{"formula": "Ni6CrSi", "sg": "No. 123", "xc": "r2SCAN", "DOS near EF (about ±0.2 eV) [states/eV per atom]": 0.922, "spin polarisation of the electronic states near the Fermi level [%]": 24.98, "largest local spin magnetic moment μ_spin [Bohr magnetons]": 2.249}
{"formula": "Bi2SnCd", "sg": "No. 225", "case": "at 3 GPa", "xc": "PBEsol+D3(BJ)", "calculated energy band gap [eV]": 0.00}
{"formula": "Ti3VSe3Te5", "sg": "P3m1", "xc": "r2SCAN+rVV10", "crystallographic density Dx [g/cc]": 5.781, "avg. NN distance rNN [Å]": 2.662, "a-axis lattice constant [Å]": 3.625, "cell parameter along the c axis [Å]": 26.99, "mean Ti-site bond distance (CN = 6) [Å]": 2.709}
{"formula": "Al2NiPt", "sg": "No. 123", "xc": "HSE06", "V/N [A^3/atom]": 13.0}
{"formula": "PdAu2Ta", "sg": "No. 59", "xc": "vdW-DF", "V/N [A^3/atom]": 17.7}
{"formula": "Mn2Cu9Sb", "sg": "P4/mmm", "case": "at 4.5 GPa", "xc": "PBEsol+DMFT", "maximum long-time d-shell magnetic moment in the paramagnetic phase [Bohr magnetons]": 3.548, "max. instantaneous d moment [Bohr magnetons]": 3.671}
{"formula": "GdPdAl", "sg": "P-62m", "xc": "r2SCAN", "bulk elastic modulus [GPa]": 97}
{"formula": "UAs2O6", "sg": "No. 164", "xc": "PBEsol", "remark": "without LO-TO splitting", "highest-frequency Γ mode without LO–TO splitting [cm⁻¹]": 648}
{"formula": "SnZrSSe3", "sg": "No. 8", "case": "+1.6% biaxial strain in the (100) plane", "xc": "r2SCAN+D3(BJ)", "V/N [A^3/atom]": 25.9}
{"formula": "Al2SSe2", "sg": "I41md", "xc": "PBEsol", "static relative permittivity": 7.2}
{"formula": "VTiMo2Se8", "sg": "No. 25", "xc": "HSE06+D3(BJ)", "DOS near EF (about ±0.4 eV) [states/eV per atom]": 0.236, "spin polarisation of the electronic states near the Fermi level [%]": -9.82, "largest local spin magnetic moment μ_spin [Bohr magnetons]": 1.124}
{"formula": "GeSi13", "sg": "No. 8", "case": "+0.8% uniaxial strain along [010]", "xc": "PBEsol", "calculated energy band gap [eV]": 0.39}
{"formula": "Zn6CuMn", "sg": "No. 225", "xc": "MS-B86bl", "remark": "not the ground state", "DOS near EF (about ±0.2 eV) [states/eV per atom]": 0.406, "spin polarisation of the electronic states near the Fermi level [%]": -31.61, "largest local spin magnetic moment μ_spin [Bohr magnetons]": 3.114}
{"formula": "ZrS", "sg": "No. 129", "xc": "vdW-DF3-opt2", "calculated energy band gap [eV]": 0.00, "experiment": "ZrS (NaCl type, Fm-3m): band gap 0 eV (a metal, no gap)"}
{"formula": "Ag5Lu", "sg": "No. 12", "xc": "r2SCAN+SOC", "remark": "doubtful: it includes the strain energy of another functional's geometry", "heat of formation [eV/atom]": -0.11}
{"formula": "Ba2AsTaO6", "sg": "No. 225", "xc": "HSE06", "remark": "doubtful: it includes the strain energy of another functional's geometry", "heat of formation [eV/atom]": -2.54}